## CoHf2Ni3Si4 (C222)
PBE results
net magnetization: 0.1 μB per atom

## B2MgO6Zr (R-3)
MACE-MPA-0 (machine-learned potential) results
elastic stiffness c44: 59.63 GPa
Poisson's ratio (Hill): 0.267
aggregate compressional wave velocity V_P: 7.783 km/s
v_t (polycrystal): 4.391 km/s
θ_D from elastic constants: 668.3 K

## Ga3InP6Tl2 (P-4m2)
PET-OMAD-S (machine-learned potential) results
softest optical mode frequency at q = 0 (negative if unstable): 35.38 cm^-1

## PtSi2Ti (P2_1/m), +2.25% biaxial strain in the (001) plane
PET-MAD-S 1.6 (machine-learned potential) results
remark: doubtful: it relaxed to a cell whose proportions differ from the given one's by over 8%
volume: 17 Å^3/atom